DFT results

one-shot HSE06 on r2SCAN+rVV10 orbitals and geometries predicts that a free-standing (101) slab of monoclinic (P21/c) Hf$_{0.5}$Zr$_{0.5}$O$_2$ with 8 cation layers (Hf/Zr in alternate layers, double-sided adsorption, 2 H$_2$O per side, cell area 41 Å²) (remark: not checked against measurements; sensitive to the arrangement of H; the k-mesh can miss a band edge) has an IP (average of both sides) of 7.89 eV, an electron affinity χ (two-surface average) of 2.09 eV and a calculated band gap (counting any surface states) of 5.80 eV. r2SCAN+rVV10 gives a gain peak (mostly the antisymmetric Ge-H stretch of GeH3 bonded to Ge) in the infrared difference spectrum (after less before, reacting groups only, field normal to the surface, 20 cm-1 line width) of the step Ge2H6(g) → Ge2H5* + H* (at the two atoms of one dimer (bare Si and bare Ge)) on otherwise H-covered Si(001)-2×1 (2.4 nm² cell) (remark: not checked against measurements; the product may have lower forms) a gain in integrated IR intensity per cell, taken as that of one line of matching height of 81 km/mol. DFT-HSE06 predicts that a C–Ti defect pair (C$_\text{Si}$–Ti$_\text{Si}$) in β-N$_4$Si$_3$ (total magnetic moment 0 μB for q = 0 and 1 μB for q = -1, metastable configuration at q = 0) (remark: such values missed their lab check) has a luminescence band width at 0 K for capture of an electron by the defect with charge 0 of 0.58 eV and a luminescence band width at 0 K for capture of a hole by the defect with charge -1 of 0.57 eV. PBE0-D3(BJ)//ωB97X-D3(BJ) predicts that the gas-phase dissociative electron attachment e⁻ + SiCl3(hmds) → SiCl2(hmds) + Cl⁻ (hmds: bis(trimethylsilyl)amido) (remark: not checked against measurements) has a reaction threshold energy from thermochemistry at 0 K of 1.02 eV. DFT-r2SCAN predicts that interstitial H in amorphous Sn-Zn oxide (Sn:Zn = 1:1) (charge -1, with H bonded to Sn at 1.70 Å, and 2.31 Å from the nearest O) (remark: a learned potential made the glass; this method's wavenumbers just missed their lab check) has a wavenumber of the stiffest harmonic H mode of 1966 cm^-1 and a net atomic charge of H from Bader analysis of -0.35 e. r2SCAN+rVV10//rev-vdW-DF2 gives SiH$_3$SiH$_2$SiH$_2$* on Mo$_3$Si(110) (Si-terminated) with 7.4 Br per nm² pre-adsorbed (slab cell with a surface area of 1.35 nm²) (remark: the same calculation in rev-vdW-DF2 missed its lab check on clean surfaces; an adsorbate has partly split) an adsorption energy penalty vs. the clean surface (positive = weaker binding) of 2.29 eV. r2SCAN+rVV10 on rescaled r2SCAN geometries gives one I atom captured by the Pt monovacancy in Pt-Al compound PtAl$_2$ [Fm$\bar{3}$m, cubic] (remark: not checked against measurements; the lowest interstitial has a host atom off its site, which may take a high barrier to reach; in the undisturbed crystal it would dissolve less, bind to vacancies much more strongly and perhaps move faster) a log₁₀ c$_v$ for 50% I trapping at 100 °C (c$_v$ in vacancies per host atom) of -35.9, a log₁₀ c$_v$ for 50% I trapping at 400 °C (c$_v$ in vacancies per host atom) of -19.7 and a log₁₀ c$_v$ for 50% I trapping at 800 °C (c$_v$ in vacancies per host atom) of -12.3. DFT-r2SCAN gives a Zn atom (bonded to 4 O; 2.92 Å from the defect) at an O vacancy (charge +2; the missing O was bonded to 2 In and 2 Zn; nearest metals Zn at 2.3 Å, Zn at 2.4 Å, In at 2.4 Å, In at 2.7 Å and Zn at 2.9 Å) in amorphous indium zinc oxide with an atomic In:Zn ratio of 1:5 (remark: not checked against measurements; a learned potential made the glass; without the cell's charged background, about 0.2 eV higher per unit of positive charge; with the core hole its sign may differ) an initial-state contribution to the Zn 1s binding energy shift from the average over Zn atoms in the defect-free film of 0.09 eV and a Zn 1s binding energy shift in the initial-state approximation, relative to the same atom without the defect of 0.15 eV. HSE06 on r2SCAN geometries predicts that Sb-site Si in the core of the 30° Sb-core Shockley partial in GaSb (gallium antimonide) [F$\bar{4}$3m, cubic] (Burgers vector 1/6⟨112⟩, line along ⟨110⟩, glide plane (111), core structure: glide set, with its core atoms paired along the line, one defect per 17.3 Å of line) (remark: not checked against measurements; an electronic state is unsure) has a ground-state charge of the core-segregated defect with E$_F$ at the middle of the band gap of -1 e and a lowest-formation-energy charge state in the bulk crystal, E$_F$ at midgap of -1 e. rev-vdW-DF2 predicts that an ordered monolayer of the sulfonic acid C12H26O3S (R-SO3H → RSO3* + H*, R = dodecyl, H* on a surface anion) on clean rutile SnO$_2$(110) slab (remark: this kind of calculation missed its lab check; sensitive to the slab's thickness; at one density or more, not every molecule is bonded to the surface) has a surface coverage that minimizes the energy per molecule (out of 2.33, 3.11 and 4.66) of 2.33 molecules/nm². DFT-HSE06 gives interstitial F next to interstitial O in zinc-blende SiGe [F-43m] (an ordered alloy, charge 0, spin 1/2, about Cs symmetry, nucleus: Si with 4 Ge at 2.38 to 2.40 Å, 2.38 Å from the atom with the most spin) (remark: this charge is never the stable one; sensitive to the k-mesh) a local spin population from Voronoi analysis of 0.056 electrons, a s-orbital spin population in the atom's PAW sphere of 0.003 electrons, a p contribution to the site's PAW-sphere spin magnetisation of 0.014 electrons and a N$_d$↑ − N$_d$↓ in the atom's PAW sphere of 0.004 electrons. DFT-r2SCAN predicts that an As–B defect pair (As$_\text{Ge}$–B$_\text{Ge}$) in alpha-Ge (at the measured lattice, charge 0, C3v symmetry, local vibrational mode: the 2nd highest of 2) has a Δω$_{harm}$ (¹¹B→¹⁰B at defect B) of 21.2 cm^-1. rev-vdW-DF2 gives N$_2$O* → NO* + N* on Rh(111) with 2.5 Me-amd per nm² (1.57 nm² cell, Me-amd: N,N'-dimethylacetamidinate) (remark: this method missed its lab check on clean surfaces' barriers) a forward activation barrier from the adsorbed reactant of 0.22 eV, an E$_a$ of the reverse step, with the products adsorbed apart as the reference of 2.09 eV and an E$_{TS}$ relative to the gas-phase reactant of -0.67 eV. BEEF-vdW on rev-vdW-DF2 geometries predicts that an ordered monolayer of the phosphonic acid C2H7O3P (R-PO(OH)2 → RPO3H* + H*, R = ethyl, H* on a surface anion) on bare Cu2O(111) (remark: not checked against measurements; a non-stoichiometric surface may be more stable; a small difference, which magnifies errors; at one density or more, not every molecule is bonded to the surface; at one density or more, protons moved, so the layer isn't quite the equation's product; at one density or more, includes a rearrangement of the surface) has a differential reaction energy per molecule from 3.23 to 4.84 molecules/nm² (negative = favorable) of -0.8 eV. DFT-r2SCAN predicts that a Be–O defect pair (Be$_\text{In}$–O$_\text{P}$) in zinc-blende InP (charge 0, C3v symmetry, local vibrational mode: the 6th highest of 8, in a phonon gap) has a kinetic energy distribution (KED) fraction for the Be atom in the defect of 0.24, a maximum kinetic energy distribution (KED) fraction among the 3 phosphorus atoms 2.17 Å from the defect's beryllium of 0.18, a 2nd highest kinetic energy distribution (KED) fraction among the 3 phosphorus atoms 2.17 Å from the defect's beryllium of 0.17, a mode KE fraction on one P at 2.17 Å from defect Be (3rd highest of 3 values) of 0.17, a kinetic energy distribution (KED) fraction for the O atom in the defect of 0.04 and an angle between ⟨111⟩ and the displacement of the defect Be atom of 0 °. transition-state theory on HSE06-D3(BJ)//r2SCAN+rVV10 with a ωB97M-V cluster correction gives the reaction O-WF5* + HCOOH → O-WF4(O2CH)* + HF (co-reactant's ligand exchange; following O-H* + WF6 → O-WF5* + HF; the grafted W is bonded to one O of the surface) on (101)-oriented alpha-cristobalite SiO$_2$ with a silanol number of 4.9 OH/nm2 (all single silanols) (A$_{cell}$ = 1.63 nm²) (remark: r2SCAN+rVV10 missed its lab check on barriers; a higher saddle may lie on the way; the products lie above the transition state) a lg(k/s⁻¹) for passage over the barrier from the adsorbed state at 300 °C of 2.2 and a lg(k/s⁻¹) for passage over the barrier from the adsorbed state at 400 °C of 3.6. DFT-HSE06 predicts that a Cr-on-Al substitution in rhombohedral AlLaO$_3$ (ground-state configuration in each charge state) (remark: rough, as the host's stress is far from linear; the supercell may bias an open shell's anisotropy; not checked against measurements) has a formation energy relative to the unstrained crystal at -1.5% hydrostatic volume strain, charge +1, Fermi energy at the valence band edge of 35 meV, a formation energy relative to the unstrained crystal at +1.5% hydrostatic volume strain, charge +1, Fermi energy at the valence band edge of -33 meV, a ΔE$_{form}$ (+2% biaxial strain, (001) plane, q = +1, E$_F$ at VBM) of 9 meV, a formation enthalpy change of the defect in charge state +1 with uniaxial loading along [100] to -1% strain, preferred orientation, Fermi energy at the valence-band edge of 68 meV and a formation enthalpy change of the defect in charge state +1 with uniaxial loading along [100] to +1% strain, preferred orientation, Fermi energy at the valence-band edge of 14 meV. DFT-r2SCAN gives interstitial H in amorphous In-Sn-Zn-O with an In:Sn:Zn atomic ratio of 1:1:1 (charge +1, hydroxyl O bonded to In at 2.15 and 2.17 Å, next O at 1.93 Å from H) (remark: a learned potential made the glass; this method's wavenumbers just missed their lab check) a ν_O-H (harmonic) of 3579 cm^-1, an O-H bond length of 0.974 angstrom and a net atomic charge of H from Bader analysis of 0.60 e. HSE06-D3(BJ)//r2SCAN+rVV10 gives the etch step *NH + HI(g) → I (held as an anion, near the surface but with no covalent bond to it) + *NH-H (HI splitting its H-I bond) on GaN(10$\bar{1}$0) surface with one NH$_2$ on every surface Ga atom and one H on every surface N atom (A$_{cell}$ = 0.99 nm²) (remark: not checked against measurements; other bonds change too) an E(product) − E(separated reactants) of -2.03 eV. PBEsol ΔSCF on r2SCAN+rVV10 geometries predicts that a C atom (bonded to H and 2 C; one of 4 alike) of intact adsorbed benzotriazole on hydroxylated anatase TiO2(001), with 4.7 terminal OH per nm² (coverage 0.78 per nm²) (remark: its lab check passed, but had no case like this; the real surface's full reconstruction is left out) has a C 1s BE (vs. E$_{vac}$ of the adsorbate-free surface, one-point calibration to experiment) of 290.55 eV. r2SCAN+rVV10 gives Zn_5 on Ru(0001) with every fcc hollow filled by H (adsorbed without reacting with the surface) (remark: this method missed its lab check; a larger cell may hold a lower, longer shape) a ΔE(upright or heaped − flat-lying) of 0.26 eV. LAK ΔSCF on r2SCAN geometries gives a Ga atom (neighbours O at 1.88, 1.89 and 1.93 Å; H at 1.53 Å; nearest metal Ga at 2.87 Å; 1.53 Å from the defect) at an O vacancy holding one H (charge -1; as H on metal; the missing O was bonded to 3 Ga; nearest metals Ga at 1.7 Å, Ga at 1.7 Å, Ga at 1.7 Å, Ga at 3.5 Å and Ga at 3.7 Å) in amorphous phase of In-Ga-Zn-O with 1:4:1 cation stoichiometry (remark: not checked against measurements; a learned potential made the glass; metals trap two of the electrons, and in HSE06 such forms are almost never as stable as charge +1; without the cell's charged background, about 0.2 eV higher per unit of positive charge) a Ga 2p core-level shift (CLS) from the mean Ga binding energy in the pristine film of -0.68 eV. r2SCAN ΔSCF on r2SCAN+rVV10 geometries predicts that a surface Ti atom (bonded to 5 N, and to Cl of the adsorbate; 0.1 Å above the adsorbate-free surface's top heavy atom) beside the adsorbed product of the step TiCl4 → TiCl3* + Cl* on bare TiN (100) substrate (surface coverage 0.86 nm⁻²) (remark: its lab check passed, but had no case like this; not fully relaxed in its magnetic state; the product may have lower forms) has a Ti 2p3/2 CLS relative to the substrate component of 0.59 eV, an initial-state contribution to the substrate-referenced titanium 2p3/2 binding-energy shift of 0.62 eV and a core-hole screening contribution to the Ti 2p3/2 BE shift relative to the substrate signal of -0.03 eV. DFT-HSE06 predicts that substitutional Mo at the W site in a freestanding 2H-WSe$_2$ monolayer under a tensile biaxial strain of 4% (remark: such sites, shapes and spins missed their lab check) has a net spin polarization N_↑ − N_↓ in the 0 charge state of 0.0 Bohr magnetons, a nearest-neighbour Mo–Se distance in charge state 0 of 2.55 angstrom and a Bader partial charge on the Mo atom, cell charge 0 of 1.06 e.